Computed values

r2SCAN predicts that Hf2Nb2N3 (Imm2) (on the lattice of Hf2W2N3) has an electron-phonon coupling strength λ of 0.619 and an electronic mean free path ℓ at 300 K of 4.006 nm. r2SCAN gives Mg2PtCu (Fm-3m) an electron-phonon coupling strength λ of 0.298 and an electronic mean free path ℓ at 300 K of 17.98 nm.